First-principles data

When CH₃CH₂OH* → CH₃CHOH* + H* on Ru(0001) precovered with 9.8 CO/nm² (lateral cell area: 1.02 nm²) is calculated with r²SCAN+rVV10//rev-vdW-DF2 (remark: the same calculation in rev-vdW-DF2 missed its lab check on clean surfaces' barriers; the barrier may be too high, as the path starts above the reactants' lowest state), the Ea from the adsorbed reactant is 1.33 eV. When the SiCl₂SiCl₃–Cl bond-breaking step Si₂Cl₆* → SiCl₂SiCl₃* + Cl* on Si-terminated NiSi₂(111) with 5.2 CH₂CHCH₂ nm⁻² preadsorbed (lateral cell area: 1.15 nm²) is calculated with optB88-vdW//rev-vdW-DF2 (remark: the same calculation in rev-vdW-DF2 missed its lab check on clean surfaces' barriers; the surface itself rearranges; the layer has a lower arrangement that the search missed; the search may have missed a lower arrangement of the layer; the barrier may be too low, as DFT didn't follow the whole path), the Ea from the adsorbed reactant is 2.15 eV. We ran r²SCAN+rVV10//rev-vdW-DF2 on SiH₂OCH₃* → SiHOCH₃* + H* on Si-terminated HfSi(210) (b < c < a) (remark: the same calculation in rev-vdW-DF2 missed its lab check) and found that its Ea from the adsorbed reactant is 0.34 eV. We ran RPBE//rev-vdW-DF2 on the reaction Al(N(CH3)2)2(iPr-amd)* → Al(N(CH3)2)2* + iPr-amd* on Al/Cu-terminated θ-CuAl2(101) (iPr-amd: N,N'-diisopropylacetamidinate) (remark: the surface itself rearranges; DFT didn't follow the whole path; the reactant is unbound in this method, so this means little) and found that its Ea from the adsorbed reactant is 1.55 eV. When the reaction IrCl* → Ir* + Cl* on Al/Ir-terminated IrAl(110) precovered with 3.9 I per nm² (lateral cell area: 1.02 nm²) is calculated with optB88-vdW//rev-vdW-DF2 (remark: the same calculation in rev-vdW-DF2 missed its lab check on clean surfaces' barriers), the Ea from the adsorbed reactant is 0.51 eV, the activation barrier for the back reaction starting from separately adsorbed products is 0.26 eV and the transition-state destabilisation relative to the clean surface, both energies referenced to the gas (positive = less stable) is 0.15 eV. We ran rev-vdW-DF2 on the reaction Co(Me-amd)2* → Co(CH3NC(CH2)NCH3)(Me-amd)* + H* on Si-terminated CoSi2(111) precovered with 8.1 H per nm² (1.49 nm² cell, Me-amd: N,N'-dimethylacetamidinate) (remark: this method missed its lab check on clean surfaces' barriers; it may split as it lands; the layer has a lower arrangement that the search missed) and found that its Ea from the adsorbed reactant is 1.42 eV. We ran RPBE//rev-vdW-DF2 on the reaction Ti(N(CH3)2)4* → Ti(CH3NCH2)(N(CH3)2)3* + H* on Si-terminated C54-TiSi2(111) precovered with 5.5 I per nm² (lateral cell area: 1.82 nm²) (remark: the barrier may be too high, as the path starts above the reactants' lowest state; the reactant is unbound in this method, so this means little) and found that its Ea from the adsorbed reactant is 1.00 eV. We ran optB88-vdW//rev-vdW-DF2 on CH₃CH₂CH(a) → CH₃CH₂C(a) + H(a) on the Al-terminated (10-11) face of Ni₂Al₃ (remark: the same calculation in rev-vdW-DF2 missed its lab check) and found that its Ea from the adsorbed reactant is 1.37 eV.